crystal; case; theory; result
[MoF6]- (solvent: water); octahedral, spin multiplicity 2; ωB97M-V/SMD//B3LYP-D4 with no outer waters; "lowest Wiberg bond order from Mo to F 0.64; highest Wiberg bond order from Mo to F 0.70"
[MoOF4(H2O)]- (solvent: water); spin-1/2, in a distorted octahedral environment; ωB97M-V/SMD//B3LYP-D4 with no outer waters; "lowest Wiberg bond order from Mo to F 0.54; highest Wiberg bond order from Mo to F 0.55; Wiberg bond order from Mo to oxo 1.93; Wiberg bond order from Mo to water 0.15"